DFT results

HSE06 run on Cu2SiSe4 in I-42m, (101) surface, 9.5 Å film finished: theoretical band-gap energy = 0.00 eV
HSE06 run on ScSiSe₃, Ge replacing Si in a sheet, site fraction 1/8 finished: E_vac − E_CBM = 4.62 eV